| crystal | space group | system | theory | remark | calculated band gap Eg [eV] | experiment |
|---|---|---|---|---|---|---|
| orthorhombic CoPt | Pnma | - | r2SCAN+rVV10 | - | 0.0 | CoPt (P4/mmm): band gap = 0 eV (metallic, no gap) |
| orthorhombic NbPdSi | Pnma | (001) biaxial strain, ε∥ = +2%, ε⊥ = 0 | DFT (LDA) | - | 0.0 | - |
| monoclinic Au₂Pd₆V | C2/m | shear strain of +3% between the [001] and [010] directions | PBEsol+DMFT | - | 0.0 | - |
| tetragonal AlPt₂Ti | P4/mmm | lattice fixed to that of TiCu₂Al | DFT-HSE06 | - | 0.0 | - |
| tetragonal MoNb₁₂W₃ | I4/mmm | (001) in-plane biaxial strain of -0.5% | DFT-PBEsol | - | 0.0 | - |
| triclinic AuClI₂Rb₄ | P1̄ | - | SCAN+rVV10 | - | 3.7 | - |
| monoclinic Hg₃MgSr₂ | Cm | - | DFT-HSE06 | - | 0.0 | - |
| RuRhNiCo | Cmm2 | - | DFT-HSE06 | doubtful: the cell isn't fully relaxed | 0.0 | - |
| cubic Pb₇Se₈Sn | Fm3̄m | (001) in-plane biaxial strain of +1% | PBEsol0 | - | 0.9 | - |
| trigonal CoNb₂ | P3̄m1 | (0001) in-plane biaxial strain of -3% | WC | - | 0.0 | - |
| Pd2AuAgSn4 | P-3m1 | - | SCAN | - | 0.0 | - |
| tetragonal Br₂HTl | I4/mcm | - | DFT (LDA) | - | 2.4 | - |